Simulation summary

[ScCl₂(OH)(H₂O)₃] dissolved in water, distorted octahedral, S = 0 | ωB97M-V/SMD//B3LYP-D4 with no outer waters | E_HOMO: -9.978 eV | LUMO level (possibly a diffuse orbital): 0.461 eV | ΔG_solv (implicit solvent): -227.1 kJ mol⁻¹ | dipole moment: 19.57 D
aqueous [Zr(C7H5O3)(OH)3(H2O)2], distorted octahedral, singlet, ligand bound by 1 carboxyl O, protonated at phenolic O; ligand, in any protonation state: salicylate | ωB97M-V/SMD//B3LYP-D4 with no outer waters | E_HOMO: -8.713 eV | LUMO level (possibly a diffuse orbital): 0.492 eV | ΔG_solv (implicit solvent): -144.2 kJ mol⁻¹ | dipole moment: 8.78 D
[Ca(C₅H₇O₂)(OH)(H₂O)₃] dissolved in water, distorted octahedral, singlet, ligand bound by 2 carbonyl O; ligand, in any protonation state: acetylacetonate | ωB97M-V/SMD//B3LYP-D4 with no outer waters | E_HOMO: -8.468 eV | LUMO level (possibly a diffuse orbital): 0.502 eV | ΔG_solv (implicit solvent): -180.9 kJ mol⁻¹ | dipole moment: 11.35 D
[Ca(C₂H₅O₇P₂)(H₂O)₆]⁻ in aqueous solution, distorted capped trigonal prismatic, singlet, ligand bound by 1 phosphoryl O, protonated at alcohol O and phosphoryl O; ligand, in any protonation state: 1-hydroxyethane-1,1-diphosphonate | ωB97M-V/SMD//B3LYP-D4 with no outer waters | E_HOMO: -9.357 eV | LUMO level (possibly a diffuse orbital): 0.541 eV | ΔG_solv (implicit solvent): -563.2 kJ mol⁻¹ | dipole moment about the center of mass: 25.85 D
[Sn(C₅H₇O₂)(OH)(H₂O)] dissolved in water, distorted seesaw, singlet, ligand bound by 2 carbonyl O; ligand, in any protonation state: acetylacetonate | ωB97M-V/SMD//B3LYP-D4 with no outer waters | E_HOMO: -8.863 eV | LUMO level (possibly a diffuse orbital): 0.611 eV | ΔG_solv (implicit solvent): -67.4 kJ mol⁻¹ | dipole moment: 5.45 D
[Hf(C₃H₆NO₃)(OH)₃(H₂O)] dissolved in water, distorted octahedral, singlet, ligand bound by 1 alcohol O and 1 carboxyl O, protonated at amine N; ligand, in any protonation state: L-serinate | ωB97M-V/SMD//B3LYP-D4 with no outer waters | E_HOMO: -9.813 eV | LUMO level (possibly a diffuse orbital): 0.688 eV | ΔG_solv (implicit solvent): -287.0 kJ mol⁻¹ | dipole moment: 21.70 D